Computed values

Crystal	Symmetry	Method	Minimum manganese–oxygen bond distance d<sub>min</sub> [Å]	Minimum antimony–oxygen bond distance d<sub>min</sub> [Å]	Minimum calcium–oxygen bond distance d<sub>min</sub> [Å]
Ca2MnSbO6	P-1	r²SCAN+U	1.93	1.95	2.33